Calculated properties

gaseous SiH(OMe)3, name: trimethoxysilane / binary-encounter-Bethe (BEB) theory on Hartree-Fock orbitals with an ωB97M-V threshold (remark: not checked against measurements) / total electron-impact ionization cross section at 100 eV 15.4 Å² / total electron-impact ionization cross section at 200 eV 12.7 Å² / total electron-impact ionization cross section at 500 eV 7.68 Å² / total electron-impact ionization cross section at 1000 eV 4.71 Å²
3L-WSe2 in the AbA-BcB-AbA configuration, site order bottom to top, uppercase = anion, E_ext = D/ε0 along +z (up), fixed ions, ΔV = V_vac(top) − V_vac(bottom), bare E_ext drop excluded / rev-vdW-DF2 (remark: not checked against measurements) / electrostatic potential jump at a displacement field of 2 V/nm 3402.2 mV
reaction TiCp2* → Ti(cyclo[CCHCHCHCH])(Cp)* + H* on N/Ti-terminated TiN(100) / harmonic transition-state theory on RPBE//rev-vdW-DF2 / lg(k_fwd/s⁻¹) at 200 °C 6.7 / lg(k_fwd/s⁻¹) at 300 °C 7.8 / lg(k_fwd/s⁻¹) at 400 °C 8.5 / log10 of the backward rate constant in site⁻¹ s⁻¹ at 300 °C and unit coverages 7.9
theta-Al2O3 in C2/m, migration of the Li interstitial, path: the lowest for long-range travel along one line, charge +1 / r2SCAN meta-GGA (remark: not checked against measurements) / lowest principal value of the migration dipole tensor, P_saddle − ⟨P_ground⟩ with the ground state averaged over its orientations (positive when it dilates the lattice) -2.4 eV / ΔP_2 (ΔP_1 ≤ ΔP_2 ≤ ΔP_3), principal values of the saddle-point elastic dipole minus the orientation-averaged ground-state dipole, positive = expansive -0.6 eV / maximum eigenvalue of the elastic dipole difference P_saddle − ⟨P_gs⟩, with ⟨ ⟩ the average over orientations (positive = expansive) 5.2 eV
pseudomorphic iron on molybdenum (110) / RPBE (remark: the same calculation in r2SCAN+rVV10 missed its lab check on wetting) / layer 1 addition energy per atom, relative to the equilibrium bulk metal (negative: wets) -0.04 eV / ΔE per atom for adding monolayer 2 from unstrained bulk metal 0.03 eV / ΔE per atom for adding monolayer 3 from unstrained bulk metal 0.17 eV / change in surface free energy from the first ML at 0 K, with the metal chemical potential set to the bulk metal -0.10 J/m² / first-layer binding energy per atom with respect to isolated gas-phase atoms (positive if bound) 4.31 eV / energy cost per atom of placing the first monolayer in the second layer, with the substrate's top layer above it 0.42 eV
gaseous ZrCpBr3⁺, doublet, cation of: tribromo(cyclopentadienyl)zirconium / ωB97X-D3(BJ) / Hirshfeld atomic charge of Zr 0.50 e / total Hirshfeld charge of the cyclopentadienyl group 0.60 e / minimum Hirshfeld atomic charge q(Br) -0.06 e / highest Hirshfeld charge on any Br atom 0.03 e / Hirshfeld atomic spin population of zirconium 0.03 / Cp spin population (Hirshfeld) 0.69
C replacing Si at the (101) twin boundary in C54-phase TiSi2, one solute atom per 0.80 nm², Miller indices for the setting with short a, intermediate b and long c / r2SCAN meta-GGA (remark: not checked against measurements; the host has moments that may be an artifact) / Δ(2γ_int) per solute atom in the Rice-Wang model, solute at its most stable site on either fracture surface (negative = embrittling) -1.00 eV / areal change in separation energy caused by the solute, for the most favorable site on either fracture surface -0.20 J/m² / solute segregation energy to the free surface of TiSi2, substitutional bulk reference, most favourable site on either fracture surface (negative favours segregation) -2.58 eV
dissociation of SiH2OC(CF3)(CHC(CF3)(O))* into hfac* and SiH2* on the Cu(111) surface, hfac: hexafluoroacetylacetonate / rev-vdW-DF2 / length of the breaking O-Si bond in the transition state 2.69 Å / absolute value of the transition-state imaginary frequency, frozen slab 32 cm-1 / net Bader charge of the adsorbate at the transition state -0.57 e / change in forward activation energy on including zero-point energy -0.05 eV
adsorbed Si atom on B20 RhSi(111) with Si termination, unreconstructed surface, lowest-energy termination / RPBE + transition-state theory with r2SCAN vibrations (remark: the same calculation in r2SCAN missed its lab check on pure metals' adatoms; this ideal face wouldn't be stable in equilibrium) / log10 of the defect diffusivity in cm²/s at 300 °C -8.7 / common logarithm of the surface mass-transport product δD (cm³/s) in stoichiometric material at 100 °C -30.4 / common logarithm of the surface mass-transport product δD (cm³/s) in stoichiometric material at 300 °C -23.0 / common logarithm of the surface mass-transport product δD (cm³/s) in stoichiometric material at 400 °C -21.0
perovskite SrTiO3 with 1 Bi and 1 Li both substituting for Sr per 8 formula units, stress-free P4mm structure, most stable ordering found, pseudocubic frame with a ≤ b ≤ c / DFT (PBEsol) (remark: the same calculation in PBEsol on the r2SCAN+rVV10 structure missed its lab check) / high-frequency dielectric constant along a 6.05 / b-axis optical permittivity 6.05 / ε_∞ along c 5.50
bare Ru(0001) slab, reaction Hf(NMe2)4 → C8H23HfN4* + H* (by C-H scission; Hf(NMe2)4 = tetrakis(dimethylamido)hafnium) at a full inhibitor layer of 1,2,4-triazole (bound by triazole → C2H3N3*; 3.8 per nm²), less one molecule per cell,, lateral cell area: 1.57 nm² / rev-vdW-DF2//r2SCAN+rVV10 (remark: not checked against measurements; an unconfirmed saddle) / E_TS − E(separated reactants) -0.26 eV / E_TS − E_IS, with the adsorbed state as initial state (IS) 0.54 eV / transition-state energy difference between the inhibited and uninhibited surfaces (inhibited − uninhibited, each at its best site) 2.58 eV
gaseous InF3(NCMe), name: (acetonitrile)trifluoroindium / ωB97X-D3(BJ) / distance from central In to ligand F 1.945 Å / In–N distance 2.261 Å / F-In-F bond angle 118 degrees / F–In–N interatomic angle 99 degrees
addition WO2Cl2(g) + HCl(g) → WO(OH)Cl3(g) / transition-state theory with Eckart tunneling on r2SCAN-D4//ωB97X-D3(BJ) (remark: not checked against measurements; part of the path wasn't followed, so the barrier may be higher; may be far slower at low pressure) / log₁₀ of the rate coefficient in cm³ molecule⁻¹ s⁻¹ at 100 °C in the high-pressure limit -16.6 / log₁₀ of the rate coefficient in cm³ molecule⁻¹ s⁻¹ at 200 °C in the high-pressure limit -16.0 / log₁₀ of the rate coefficient in cm³ molecule⁻¹ s⁻¹ at 300 °C in the high-pressure limit -15.5 / log₁₀ of the rate coefficient in cm³ molecule⁻¹ s⁻¹ at 400 °C in the high-pressure limit -15.2
polar o-phase (Pca21) HfO2 (010) film with 4 layers of metal ions and vacuum on both sides, polar axis along c, 2 O per surface replaced by 2 F each, per 26 Å² cell / r2SCAN+rVV10 (remark: the same calculation in HSE06 missed its lab check; it may have no barrier to the lower form; only metastable; the k-mesh can miss a band edge) / IE from the bulk valence band edge (higher-E_vac face) 10.09 eV / ionization energy from the bulk VBM at the surface with the lower vacuum level 7.78 eV
adsorbate-free rutile-type TiO2(110), etch step F2(g) → F (on 1 O) + F (on 1 Ti) (F2 breaking its F-F bond), lateral cell area of 1.15 nm² / HSE06-D3(BJ)//r2SCAN+rVV10 (remark: not checked against measurements; sensitive to the slab's thickness) / adsorption energy of the reactant in the initial state, negative when bound -0.14 eV / ΔE_rxn (separated reactants → product) -2.55 eV
thermal Mo ALD on Mo(110) with Mo(PhMe)2 as the precursor and (CH3)3CNH2 as the co-reactant, doses: 10 Pa for 2 s then 100 Pa for 10 s, with 5 s purges / a mean-field microkinetic model on optB88-vdW//rev-vdW-DF2 (worse than guessing on published processes) (remark: this model missed its lab check; the model has no sink for the precursor's carbon, so any that stays limits growth; no growth of Mo, with solid MoC favoured; that may be false, as this functional puts deposition too far uphill; the lack of growth may be false, as a ligand can't leave in the model) / net areal density of Mo atoms added per cycle at 100 °C 0.00 atoms/nm²
a Si dangling bond (backed by two O and one Si) near the interface of SiO2 on Si(001) (model 2), 0.9 Å into the amorphous SiO2 from interface 1, total charge 0, reaction: Si-H + H2O → Si-OH + H2 / HISS (remark: one path at one site in one model; not checked against measurements) / energy of the initial state with respect to a lone neutral passivated site and a free H2O molecule -0.13 eV / transition-state energy relative to the isolated neutral passivated site and gas-phase H2O 1.56 eV
non-crystalline InGaZnO4 formed by cooling at 3 kelvin per picosecond, In atom (bonded to 4 O; 2.58 Å from the defect) at interstitial H (charge -1; as a hydroxyl; nearest metals Ga at 2.5 Å, Zn at 2.5 Å, In at 2.6 Å, In at 2.6 Å and Zn at 3.3 Å) / r2SCAN meta-GGA (remark: such values missed their lab check, which had only other elements; a learned potential made the glass; it may ionize in a larger cell; metals trap two of the electrons, and in HSE06 such forms are almost never as stable as charge +1) / ¹¹⁵In NQCC (C_Q) -156 MHz / EFG asymmetry parameter η 0.74
NH2 adsorbed at the bare (100) facet of MgO, molecular adsorbate, areal density 0.71 nm⁻² / r2SCAN+rVV10 / E_def(surface) 0.11 eV / distortion energy of the adsorbate, E_dist,ads 0.01 eV / interaction term of the adsorption energy, with adsorbate and surface in their deformed geometries -0.80 eV / E_ads,nl (nonlocal dispersion part of the adsorption energy) -0.10 eV / ΔZPE of adsorption 0.11 eV / highest-frequency harmonic mode of the adsorbate 3518 cm-1
bare, unpassivated NiSi(010) (space group No. 62, Pnma setting, b shortest), Cr atom (in C5CrO5; bonded to 5 C, and to Si and Ni of the surface) of reacted Cr(CO)6 (split into C5CrO5 (on Ni and Si) and CO (on Ni)), surface coverage 0.89 nm⁻² / r2SCAN ΔSCF on r2SCAN+rVV10 geometries (remark: its lab check passed, but had no case like this; the thin slab distorts; the surface is metastable, as it has a lower form; its calibration, in a metal, may not carry over; other products may be lower; less sure for a transition metal in a compound) / Cr 2p3/2 BE (vs. E_F, one-point calibration to experiment) 574.60 eV
Cu substituting for Al at the (211) twin boundary in θ-CuAl2, one antisite atom per 0.74 nm² / DFT (PBEsol) (remark: not checked against measurements) / Rice-Wang Δ(2γ_int) per antisite atom, negative if embrittling, with the antisite atom at its most stable site on either fracture surface -0.03 eV
Si in Fd-3m, ordered alloy formed by replacing 1 out of every 16 Si atoms with Te, F-43m Si15Te cell, zero net charge, (111)[11-2] shear deformation with all other strains free to relax / r2SCAN meta-GGA / true shear stress at a shear strain of 38.5% 7.47 GPa / true shear stress at a shear strain of 42% 7.64 GPa / true shear stress at a shear strain of 45.5% 7.62 GPa
GaN, H-Li pair (H(i)–Li(Ga)), charge -1, C3v symmetry, local vibrational mode: the highest of 6, mainly a stretch of N-H / RPBE at r2SCAN's lattice / harm. freq. 3527 cm-1
wurtzite AlN alloyed with Zn and Hf at 25% and 25% of the cation sites, respectively, 0 GPa, one Al24Zn12Hf12N48 quasirandom supercell, spatially uniform +P to −P switching through P6_3/mmc / r2SCAN+rVV10 (remark: not checked against measurements) / ferroelectric switching energy barrier 115.6 meV per formula unit / energy offset of the reversed-polarization state from the starting state, without dopant migration -7.0 meV per formula unit / spontaneous polarization P_s (half the switched charge along c) 110.7 μC cm⁻²
amorphous indium-zinc oxide (1:1 In:Zn), O atom (bonded to 4 In at 2.10 to 2.26 Å), sample 4, generated by quenching, no defect introduced / r2SCAN with semicore states (remark: such values missed their lab check; a learned potential made the glass) / electric quadrupole coupling constant C_Q of the O-17 nucleus 2.55 MHz
gaseous Be(NH2)2 / PBE0-D3(BJ) / dipole moment 0.00 D / ε_HOMO -7.10 eV / calculated HOMO–LUMO gap 6.68 eV / zero-point vibrational energy (ZPVE) 137.3 kJ mol⁻¹ / standard molar entropy at 298 K 265 J/(mol K) / calculated harmonic wavenumber of the strongest IR absorption band 380 cm-1
tetragonal (P42/nmc) Hf0.5Zr0.5O2 with Nd on 12.5% of the cation sites and compensating vacancies on 3.12% of the O sites, stress-free, one quasi-random Hf14Zr14Nd4O62 cell / DFT-LDA (remark: the same calculation in r2SCAN+rVV10 missed its lab check) / mean strain-clamped static permittivity, electronic plus ionic 33.6 / smallest principal value of ε_r^S (static) 25.8 / intermediate principal component of the static permittivity tensor (clamped) 33.0 / maximum principal value of the clamped static dielectric tensor (constant strain) 41.9
N dangling bond (backed by three Ga) near the interface of Si3N4 on the polar faces of GaN, 0.8 Å into the GaN from interface 2, the N face, (000-1), of GaN against Si3N4, total charge 0, reaction: N-H → bare N + H on a nearby anion / r2SCAN meta-GGA (remark: one path at one site in one model; only H's modes are counted; not checked against measurements) / ZPE(TS) − ZPE(initial state), H isotope -0.151 eV / change in forward barrier height due to zero-point energy, deuterated -0.107 eV / ZPE correction to the reverse activation energy (H) -0.147 eV / ZPE(transition state) − ZPE(final state) for deuterium -0.104 eV / change in reaction energy due to zero-point energy, for hydrogen -0.004 eV / zero-point energy contribution to ΔE of reaction, with deuterium -0.003 eV
gas-phase dissociation InF3(PMe3)⁻ → InF2(PMe3) + F⁻ / ωB97M-V//ωB97X-D3(BJ) (remark: not checked against measurements) / reaction energy for dissociation at 0 K 2.56 eV
a-InGaZnO (In:Ga:Zn = 2:1:2), O atom (bonded to 2 Ga and 2 Zn; to 2 Ga and 1 Zn without the defect; 3.73 Å from the defect) at interstitial H (charge -1; as H on metal; nearest metals Ga at 1.7 Å, Ga at 1.8 Å, In at 2.7 Å, Zn at 3.0 Å and Ga at 3.3 Å) / LAK on r2SCAN geometries (remark: such values missed their lab check; a learned potential made the glass; usually not the lowest form at this charge) / electric quadrupole coupling constant C_Q of the O-17 nucleus -3.36 MHz
amorphous gallium-zinc oxide (1:5 Ga:Zn), O atom (neighbours Ga at 1.87 Å (which has 4 O), Zn at 1.93 Å (3 O), Zn at 2.00 Å (3 O), Zn at 2.11 Å (4 O); 2.87 Å from the defect) at an O vacancy (charge +1; the missing O was bonded to 4 Zn; nearest metals Zn at 1.8 Å, Zn at 2.1 Å, Zn at 2.3 Å, Zn at 2.5 Å and Zn at 3.4 Å) / HSE06 on r2SCAN geometries (remark: a learned potential made the glass; this form is never the stable one in HSE06) / site-projected s spin magnetisation (PAW sphere) 0.009 electrons / p-electron spin moment of the atom within its PAW sphere 0.051 electrons
(-111)-oriented monoclinic ZrO2 after surface hydroxylation (4.5 × 10¹⁴ OH/cm² in bridging sites), B atom (in B2H6; bonded to 3 H, and to O of the surface) of reacted B2H6 (rearranged), surface coverage 0.75 nm⁻² / HSE06 ΔSCF on r2SCAN+rVV10 geometries (remark: not checked against measurements; other products may be lower) / B 1s core-level shift (CLS) from the line of B with bonds to 4 H and to B in gas-phase B2H6 -1.55 eV